DFT results

Within HSE06-D3(BJ)//r2SCAN+rVV10, the reaction C8H11O3Si* + H2O → C8H12O3Si + OH* at a full inhibitor layer of trimethoxy(phenyl)silane (bound by SiPh(OMe)3 + H* → SiC8H11O2* + CH4O; 2.5 per nm²) on amorphous HfO2 with 6.7×10¹⁴ OH/cm² (1.19 nm² supercell) (remark: r2SCAN+rVV10 missed its lab check on layers' densities and losses; one patch of a glass that a learned potential made) is found to have a reaction energy (from the separated reactants to the adsorbed products) of 0.44 eV, a reaction energy (from the separated reactants to the separated products) of 1.16 eV and a desorption energy of the gaseous product of 0.72 eV.